DFT results

Q: What does hybrid DFT (HSE06) give for Ca on Ga's site next to interstitial H in β-Ga2O3 [C2/m] (charge +1, spin 1/2, on the Ga site with 6 O at a mean 2.00 Å, about C1 symmetry, nucleus: Ga with 4 O at 1.80 to 1.90 Å, 1.9 Å from the atom with the most spin) (remark: the isotropic part lacks core polarization)?
A: The Fermi contact term for ⁶⁹Ga is -72.3 MHz and the b(⁶⁹Ga) (axial hf term, A∥ = a + 2b) is 1.93 MHz.

Task: estimate the r²SCAN on HSE06 geometries result for Be_{Ga}-Ca_{Ga} in alpha-GaN (charge -1, spin 1/2, about C1 symmetry, nucleus: Ga with 4 N at 1.94 to 1.96 Å, 3.25 Å from the atom with the most spin) (remark: the isotropic part lacks core polarization; in a test radical the isotropic part was over 25% off the all-electron value).
Answer: Fermi contact term for ⁶⁹Ga -16.1 MHz and b(⁶⁹Ga) (axial hf term, A∥ = a + 2b) 0.75 MHz

Task: estimate the r²SCAN on HSE06 geometries result for Hf on Ga's site in zinc-blende GaP [F-43m] (charge -1, spin 1, about C3v symmetry, nucleus: Ga with 4 P at 2.34 to 2.37 Å, 3.88 Å from the atom with the most spin, mean of 3 alike) (remark: the isotropic part lacks core polarization; in a test radical the isotropic part was over 25% off the all-electron value).
Answer: Fermi contact term for ⁶⁹Ga 115 MHz and b(⁶⁹Ga) (axial hf term, A∥ = a + 2b) 1.82 MHz

Task: estimate the PBEsol on HSE06 geometries result for F on O's site next to Ga on Hf's site in HfZrO4 [Pc] (polar orthorhombic phase, Hf and Zr in alternate (001) planes, charge -1, spin 1/2, on the O site with 2 Hf and 1 Zr at a mean 2.11 Å, about C1 symmetry, nucleus: Ga with 3 O at 1.97 to 2.00 Å, part of the defect and with the most spin) (remark: this charge is never the stable one; the isotropic part lacks core polarization).
Answer: Fermi contact term for ⁶⁹Ga 6673 MHz and b(⁶⁹Ga) (axial hf term, A∥ = a + 2b) 35.4 MHz

Q: What does hybrid DFT (HSE06) give for Ca_{Al}-Ga_{Al} in corundum (Al₂O₃) (charge 0, spin 1/2, about C1 symmetry, nucleus: Ga with 5 O at 1.84 to 2.10 Å, part of the defect, 2.3 Å from the atom with the most spin) (remark: the isotropic part lacks core polarization)?
A: The Fermi contact term for ⁶⁹Ga is -71.5 MHz and the b(⁶⁹Ga) (axial hf term, A∥ = a + 2b) is -2.33 MHz.

Q: What does PBEsol on HSE06 geometries give for Ga on As's site next to interstitial H in zinc-blende GaAs [F-43m] (charge 0, spin 1/2, about Cs symmetry, nucleus: Ga with 1 H at 1.69 Å and 3 Ga at 2.37 to 2.57 Å, part of the defect and with the most spin) (remark: the isotropic part lacks core polarization)?
A: The Fermi contact term for ⁶⁹Ga is -11.4 MHz and the b(⁶⁹Ga) (axial hf term, A∥ = a + 2b) is 56.8 MHz.

Q: What does r²SCAN on HSE06 geometries give for Ga_{Al}-Li_{Al} in w-AlN (charge -1, spin 1/2, about Cs symmetry, nucleus: Ga with 4 N at 1.92 to 1.97 Å, part of the defect, 1.93 Å from the atom with the most spin) (remark: the isotropic part lacks core polarization; in a test radical the isotropic part was over 25% off the all-electron value)?
A: The Fermi contact term for ⁶⁹Ga is -88.7 MHz and the b(⁶⁹Ga) (axial hf term, A∥ = a + 2b) is -0.47 MHz.

Task: estimate the DD-PBE0 on HSE06 geometries result for the Re_{Ga} defect in InGaZnO₄ [P2/m] (Ga and Zn ordered in rows, charge +1, spin 3/2, about C1 symmetry, nucleus: Ga with 5 O at 1.85 to 2.21 Å, 3.5 Å from the atom with the most spin) (remark: the isotropic part lacks core polarization).
Answer: Fermi contact term for ⁶⁹Ga 72.0 MHz and b(⁶⁹Ga) (axial hf term, A∥ = a + 2b) 2.55 MHz

Task: estimate the hybrid DFT (HSE06) result for Cl_{C}-Ga_{Si} in 4H-SiC (4H polytype, charge -1, spin 1/2, on the hexagonal site of C and the hexagonal site of Si, about C1 symmetry, nucleus: Ga with 3 C at 1.93 to 1.94 Å and 1 Cl at 2.32 Å, part of the defect, 3.83 Å from the atom with the most spin) (remark: the isotropic part lacks core polarization).
Answer: Fermi contact term for ⁶⁹Ga -0.45 MHz and b(⁶⁹Ga) (axial hf term, A∥ = a + 2b) 0.07 MHz

Q: What does r²SCAN on HSE06 geometries give for Ga_{Ti}-V_{O} in rutile (TiO₂) (charge 0, spin 1/2, about C1 symmetry, nucleus: Ga with 5 O at 1.83 to 1.95 Å, part of the defect, 7.3 Å from the atom with the most spin) (remark: the defect's images may have set the spin's place; the isotropic part lacks core polarization; in a test radical the isotropic part was over 25% off the all-electron value)?
A: The Fermi contact term for ⁶⁹Ga is 1.45 MHz and the b(⁶⁹Ga) (axial hf term, A∥ = a + 2b) is -0.06 MHz.